Simulation summary

We ran r²SCAN+U on Ni3O4 [Cmmm] and found that its mass per unit volume is 5.75 g/cc and its energy above the lowest-energy combination of other phases is 10 meV atom⁻¹.
We ran r2SCAN on Sc4PS3 [I4/mmm] and found that its mass per unit volume is 3.54 g/cc, its energy above the lowest-energy combination of other phases is 0 meV atom⁻¹, its energy of cohesion is 5.59 eV/atom and its electronic density of states at the Fermi level N(EF) is 0.40 per eV per atom.
We ran r²SCAN+rVV10 on the calcium palladium fluoride CaPdF6 [R-3, rhombohedral] and found that its mass per unit volume is 3.98 g/cc, its energy above the lowest-energy combination of other phases is -74 meV atom⁻¹ and its energy of cohesion is 4.05 eV/atom. In experiments on it, the density is 3.81 g/cm³ (LiSbF6 type, X-ray).
We ran r2SCAN on β-zirconium oxyphosphate and found that its mass per unit volume is 3.73 g/cc, its energy above the lowest-energy combination of other phases is -26 meV atom⁻¹ and its energy of cohesion is 6.45 eV/atom.
We ran r²SCAN+rVV10 on LaOS [Cmce] and found that its mass per unit volume is 5.35 g/cc, its energy above the lowest-energy combination of other phases is -1 meV atom⁻¹ and its energy of cohesion is 6.33 eV/atom.
We ran r2SCAN on Sc2Ti2N3 [C2/m] and found that its mass per unit volume is 4.50 g/cc, its energy above the lowest-energy combination of other phases is 41 meV atom⁻¹, its energy of cohesion is 6.37 eV/atom and its electronic density of states at the Fermi level N(EF) is 0.38 per eV per atom.
We ran r2SCAN on the La-Hg-Ga compound LaHgGa [P-6m2, hexagonal] and found that its mass per unit volume is 8.94 g/cc, its energy above the lowest-energy combination of other phases is 71 meV atom⁻¹, its energy of cohesion is 3.04 eV/atom and its electronic density of states at the Fermi level N(EF) is 0.75 per eV per atom.
When the Zr-Ti-Ni-Al compound Zr35Ti36NiAl36 [R-3m, rhombohedral] is calculated with r2SCAN, the mass per unit volume is 4.96 g/cc, the energy above the lowest-energy combination of other phases is 52 meV atom⁻¹, the energy of cohesion is 5.00 eV/atom and the electronic density of states at the Fermi level N(EF) is 0.88 per eV per atom.
We ran r²SCAN+rVV10 on the silver tin selenide Ag3Sn3Se8 [R-3m, rhombohedral] and found that its mass per unit volume is 6.13 g/cc, its energy above the lowest-energy combination of other phases is 32 meV atom⁻¹, its energy of cohesion is 3.26 eV/atom and its electronic density of states at the Fermi level N(EF) is 0.46 per eV per atom.
We ran r²SCAN+rVV10 on chalcopyrite silver indium ditelluride (NM calculation) and found that its mass per unit volume is 5.92 g/cc and its energy of cohesion is 3.01 eV/atom. Measurements on AgInTe2 (I-42d) find a cohesive energy of 2.68 eV per atom (mass spectrometry). Measurements on AgInTe2 (chalcopyrite, I-42d) find a density of 6.12 g/cm³ (X-ray).
We ran r2SCAN on the lanthanum molybdenum oxide LaMoO4 [C2/c, monoclinic] and found that its mass per unit volume is 6.01 g/cc, its energy above the lowest-energy combination of other phases is 33 meV atom⁻¹ and its energy of cohesion is 6.37 eV/atom.
When the Fe-Ni-Pt compound Fe3Ni3Pt2 [Pmmm, orthorhombic] is calculated with r2SCAN, the mass per unit volume is 12.23 g/cc, the energy above the lowest-energy combination of other phases is -1 meV atom⁻¹, the energy of cohesion is 5.16 eV/atom and the electronic density of states at the Fermi level N(EF) is 0.46 per eV per atom.